First-principles data

We ran PBEsol on r2SCAN+rVV10 geometries on the HfN/GaN/HfN stack in short circuit ((0001)-oriented wurtzite film, N-terminated (111) electrodes) (tFE = 8 cation layers, HfN (rock salt) strained to the FE, abrupt interfaces, single domain) (remark: the same calculation in HSE06 missed its lab check; an electrode reconstructed; sensitive to the k-mesh; a band edge is near the Fermi level in r2SCAN+rVV10, so carriers may spill into the film; in GaN, electron barriers came out too high and hole barriers too low) and found that its electron Schottky barrier height with polarization pointing away from the interface is 0.03 eV, its electron injection barrier at the electrode to which the polarization points is 0.33 eV, its hole injection barrier at the electrode from which the polarization points away is 1.87 eV and its p-type SBH (polarization into the interface) is 1.57 eV. When pivalic acid adsorbed on a-SiO₂ with a surface OH coverage of 4.1 per nm² (A = 1.45 nm², P = 10 Pa) is calculated with transition-state theory on rev-vdW-DF2//r2SCAN+rVV10 (remark: not checked against measurements; one patch of a glass that a learned potential made; the slab has a lower form), the log10 θ_mol,eq (fractional, non-reactive) at 250 °C is -3.4. We ran ωB97X-D3(BJ) on the vapor-phase conversion of Zn(CH₃)₂ and AlH₃ into ZnH(CH₃) and AlH₂(CH₃) by exchange of ligands and found that its ΔSr(T = 298 K, P = 1 bar) is 13.4 J/(mol K) and its ΔZPE_rxn is 1.2 kJ/mol. When gaseous In(CH2Ph)Cl2⁻ (doublet, anion of: (benzyl)dichloroindium) is calculated with ωB97X-D3(BJ), the Hirshfeld spin population on each Cl atom is 0.07. We ran r2SCAN+rVV10 on the reaction Si-F + NH3 → Si-NH2 + HF of one molecule with one Si-F bond in fluorosilicate glass (SiOF) with 7% F (modelled as Si36F8O68) (at one 1.58 Å bond picked for a low transition state, with the attacked Si bonded to F at 1.58, O at 1.60, O at 1.61 and O at 1.62 Å, and the leaving F to Si at 1.58 Å, the 2nd of 2 such, before the molecule comes) (remark: the glass is a bond-switching model) and found that its net Bader charge of the silicon atom under attack is 3.28 e and its Bader charge of the leaving fluorine is -0.84 e. We ran transition-state theory on r2SCAN+rVV10 on the reaction RuCp2 → C10H9Ru* + H* (by C-H scission, with the H going to the surface's N; RuCp2 = bis(cyclopentadienyl)ruthenium) at a full inhibitor layer of bis(dimethylamino)dimethylsilane (bound by SiMe2(NMe2)2 → SiC4H12N* + C2H6N*; 1.1 per nm²) on TiN (100), bare (A = 1.78 nm², P = 10 Pa) (remark: not checked against measurements; its electronic state is in doubt; the product can fall back, so it assumes a further step that takes 1 s; with estimated vibrations) and found that its log10(net TOF / s⁻¹) at 150 °C, without competing reactions is -18.1, its log10(net TOF / s⁻¹) at 250 °C, without competing reactions is -17.0 and its log10(net TOF / s⁻¹) at 350 °C, without competing reactions is -16.2. When N on Se's site in wurtzite CdSe (P63mc) is calculated with HSE (remark: a lower state may be missing; a further charge may be stable; not checked against measurements), the lower end of the stable charge-state range is -1 e. When the removal of one surface atom as SiH4(g) on hydrogen-modified NiSi(010) (initially bare, 10.6 adsorbed H/nm², Pnma indexing with b as the smallest lattice constant) (cell area 1.13 nm²) is calculated with RPBE//r2SCAN+rVV10 (remark: not checked against measurements; a rebuilt layer, which a real surface needn't reach; an upper bound; the starting surface has a lower form), the E_rem, lowest value among the sites found, any ligands sourced from the surface is 2.08 eV. We ran r2SCAN + T-matrix and Boltzmann transport on Fe substituting for B (Fe_B) in zinc-blende BAs (defects of charge +1 at 1 × 10²⁰ cm⁻³, no scattering by free electrons or holes) (remark: this method missed its lab check on dopants that give free carriers) and found that its κL at 200 K is 224 W/m-K, its κL at 400 K is 140 W/m-K and its κL at 600 K is 109 W/m-K. When Ir(CH₃C(O)CC(CH₃)O)* → Ir* + CH₃C(O)CC(CH₃)O* on Ir(211) is calculated with optB88-vdW//rev-vdW-DF2 (remark: this method puts whole depositions too far uphill), the reaction energy at infinite separation of the adsorbed species is -0.30 eV. We ran ωB97M-V//ωB97X-D3(BJ) on the gas-phase dissociation AlBr3(NCMe)⁻ → AlBr2(NCMe) + Br⁻ (NCMe: acetonitrile) (remark: not checked against measurements) and found that its dissociation energy D_0 is 2.65 eV. When the reaction Ru(acac)2(CO)2* → Ru(acac)2(CO)* + CO* on Al-terminated RuAl(100) (acac: acetylacetonate) is calculated with optB88-vdW//rev-vdW-DF2 (remark: the same calculation in rev-vdW-DF2 missed its lab check; the barrier may be far too high, as the path may not begin at the reactant's lowest pose), the reaction barrier measured from the adsorbed reactant is 1.83 eV and the TS energy vs. gas-phase reactant is -2.44 eV. When Li interstitial within a freestanding 2H-MoSe₂ monolayer is calculated with r2SCAN+rVV10 (remark: the same atoms are lower as another defect; such values missed their lab check), the (-1/0) defect level above the top of the valence band is 1.32 eV, the (-1/0) defect level below the bottom of the conduction band is 0.25 eV, the CTL (0/-1) w.r.t. vacuum is -4.26 eV, the (-2/-1) defect level above the top of the valence band is 2.12 eV, the (-2/-1) defect level below the bottom of the conduction band is -0.55 eV and the CTL (-1/-2) w.r.t. vacuum is -3.46 eV. We ran r2SCAN-D4//ωB97X-D3(BJ) on gaseous IrClBr2 (name: dibromochloroiridium) and found that its singlet energy relative to the triplet (without ZPE) is 0.34 eV and its ΔE_elec (quintet − triplet) is 0.30 eV. We ran r²SCAN on an O atom (bonded to 1 Ga and 2 Zn; to 2 Ga and 1 Zn without the defect; 2.90 Å from the defect) at an O vacancy holding one H (charge +1; as H on metal; the missing O was bonded to 1 In and 2 Ga; nearest metals Ga at 2.1 Å, Ga at 2.4 Å, In at 2.7 Å, Zn at 3.2 Å and Zn at 3.2 Å) in amorphous oxide with a metal composition of In:Ga:Zn = 2:1:2 (remark: not checked against measurements; a learned potential made the glass; without the cell's charged background, about 0.2 eV higher per unit of positive charge; with the core hole its sign may differ) and found that its O 1s binding energy shift in the initial-state approximation, relative to the O mean in the pristine film is -0.34 eV and its initial-state O 1s core-level binding energy shift relative to the same atom in the defect-free structure is -0.58 eV. When a free pair of neutral indium and lanthanum atoms (lowest state found, classical two-body scattering using the repulsive portion of V(R), COM collision energy) is calculated with scalar-relativistic Hartree-Fock (remark: not checked against measurements), the momentum-transfer cross section at 100 eV is 6.03 Å², the momentum-transfer cross section at 300 eV is 3.73 Å², the momentum-transfer cross section at 1000 eV is 2.11 Å² and the momentum-transfer cross section at 3000 eV is 1.13 Å².